Calculated properties

Calculations on cubic ordered Mg<sub>0.75</sub>Zn<sub>0.25</sub>O (Pm-3m) with full matrix elements in PBEsol, on HSE06's bands yield an electron mobility from full matrix elements of 290 cm²/(V s).
With full matrix elements in PBEsol, on HSE06's bands, we obtain for chalcopyrite MgSnAs2 (I-42d) an electron mobility from full matrix elements of 4100 cm²/(V s).
With full matrix elements in PBEsol, on HSE06's bands, we obtain for monoclinic ZnSiAsP (Cc) (carriers: electrons) an electron mobility from full matrix elements of 630 cm²/(V s).
Calculations on Li2Tl2GeTe4 (Fmm2) with full matrix elements in PBEsol, on HSE06's bands yield an electron mobility from full matrix elements of 33 cm²/(V s).
With full matrix elements in PBEsol, on HSE06's bands, we obtain for CaZn2As2 (P-3m1) an electron mobility from full matrix elements of 210 cm²/(V s).
With full matrix elements in PBEsol, on HSE06's bands, we obtain for monoclinic ordered Ba<sub>0.2</sub>Sr<sub>0.8</sub>O (C2/m) an electron mobility from full matrix elements of 53 cm²/(V s).
Calculations on tetragonal ordered ZnTe<sub>0.5</sub>S<sub>0.5</sub> (P-4m2) with full matrix elements in PBEsol, on HSE06's bands yield an electron mobility from full matrix elements of 560 cm²/(V s).
With full matrix elements in PBEsol, on HSE06's bands, we obtain for Cu2GaBSe4 (I-4) an electron mobility from full matrix elements of 1400 cm²/(V s).